Computed values

| compound | space group | case | functional | remark | result |
|---|---|---|---|---|---|
| Sn₂SSe(100) slab | Pmn2₁ | 4.1 Å film | PBE | - | electron affinity 4.03 eV |
| YScNb₂O₈ | P2 | - | PBE | doubtful | electron effective mass 2.13 m_e |
| Ga₂TeSe | Cm | - | MACE-MPA-0+D3(BJ) (machine-learned potential) | - | volume 26.9 Å³/atom |
| InGaAl2Sb2As2 | Pm | - | PBEsol | - | density 4.831 g/cm³; mean distance to the nearest neighbour 2.551 Å; lattice constant a 7.341 Å; lattice constant b 4.266 Å; lattice constant c 7.356 Å; β of the conventional cell 109.5 ° |
| Na5Cl3I2 | C2/m | (100) surface, 18.4 Å film | PET-OMat-S (machine-learned potential) | - | surface energy 0.22 J/m2 |
| Fe3Co2Ni | Cmmm | - | EAM (force field) | doubtful: it relaxed to a cell whose proportions differ from the given one's by over 8% | lowest optical phonon at the zone centre (negative if imaginary) 62.60 cm⁻¹ |
| enargite Cu₃AsS₄ | - | Pd_Cu (site 1 of 2), 1 in 12 | PBE | - | lattice constant a 7.520 Å; lattice constant b 6.456 Å; lattice constant c 6.225 Å; mean distance from the doped site to its 4 nearest neighbours 2.368 Å; change in volume per atom 0.993 % |
| SnPb₃Ge₄Si₄ | Cm | - | MACE-MPA-0 (machine-learned potential) | - | shear modulus (Hill average) 19.10 GPa; Young's modulus (Hill average) 50.90 GPa; highest zone-centre vibration of the computed cell 346.9 cm⁻¹; energy of mixing from SnGeSi and PbGeSi in the Cm structure 10.15 meV/atom; Poisson's ratio (Hill average) 0.332; longitudinal speed of sound in a polycrystal 3.612 km/s |